According to DFT-r2SCAN, Y2Pt4Zn3Ga in P-4m2 has a mean Bader basin volume V_Bader of Y of 15.5 Å3, a mean Bader basin volume V_Bader of Pt of 24.0 Å3, a mean Bader basin volume V_Bader of Zn of 13.1 Å3 and a mean Bader basin volume V_Bader of Ga of 14.4 Å3.
At the DFT-r2SCAN level, Ca3Pd7As4 in C2/m shows a mean Bader basin volume V_Bader of Ca of 12.8 Å3, a mean Bader basin volume V_Bader of Pd of 19.3 Å3 and a mean Bader basin volume V_Bader of As of 19.8 Å3.
At the DFT-r2SCAN level, Rb5Au4 in P2_1/c shows a mean Bader basin volume V_Bader of Rb of 31.4 Å3 and a mean Bader basin volume V_Bader of Au of 47.7 Å3.
At the r2SCAN+rVV10 level, C4H12Si in Pnma shows a mean Bader basin volume V_Bader of Si of 4.5 Å3, a mean Bader basin volume V_Bader of C of 14.6 Å3 and a mean Bader basin volume V_Bader of H of 7.4 Å3.
According to DFT-r2SCAN, TiPd4Zn2Sn in P4/mmm has a mean Bader basin volume V_Bader of Ti of 9.8 Å3, a mean Bader basin volume V_Bader of Pd of 18.1 Å3, a mean Bader basin volume V_Bader of Zn of 12.2 Å3 and a mean Bader basin volume V_Bader of Sn of 16.3 Å3.
At the DFT-r2SCAN level, EuMg2H6 in P4/mmm shows a mean Bader basin volume V_Bader of Eu of 18.5 Å3, a mean Bader basin volume V_Bader of Mg of 6.1 Å3 and a mean Bader basin volume V_Bader of H of 12.9 Å3.
At the DFT-r2SCAN level, Mg3Ni2Zn in Fd-3m shows a mean Bader basin volume V_Bader of Mg of 7.6 Å3, a mean Bader basin volume V_Bader of Ni of 27.0 Å3 and a mean Bader basin volume V_Bader of Zn of 16.1 Å3.
According to DFT-r2SCAN, ThTiPt4Al2 in R-3m has a mean Bader basin volume V_Bader of Th of 21.2 Å3, a mean Bader basin volume V_Bader of Ti of 8.4 Å3, a mean Bader basin volume V_Bader of Pt of 24.7 Å3 and a mean Bader basin volume V_Bader of Al of 6.4 Å3.
According to DFT-r2SCAN, PdCu4Ge in C2/m has a mean Bader basin volume V_Bader of Pd of 15.8 Å3, a mean Bader basin volume V_Bader of Cu of 11.5 Å3 and a mean Bader basin volume V_Bader of Ge of 14.2 Å3.
At the DFT-r2SCAN level, Sr2Ir3PtSn4 in P-4m2 shows a mean Bader basin volume V_Bader of Sr of 18.6 Å3, a mean Bader basin volume V_Bader of Ir of 27.2 Å3, a mean Bader basin volume V_Bader of Pt of 24.9 Å3 and a mean Bader basin volume V_Bader of Sn of 20.3 Å3.
At the DFT-r2SCAN level, CeIr3Si2 in P6/mmm shows a mean Bader basin volume V_Bader of Ce of 18.9 Å3, a mean Bader basin volume V_Bader of Ir of 20.3 Å3 and a mean Bader basin volume V_Bader of Si of 9.8 Å3.
At the r2SCAN+rVV10 level, La4AsTe2Se in P2/m shows a mean Bader basin volume V_Bader of La of 24.1 Å3, a mean Bader basin volume V_Bader of As of 35.2 Å3, a mean Bader basin volume V_Bader of Te of 42.4 Å3 and a mean Bader basin volume V_Bader of Se of 33.5 Å3.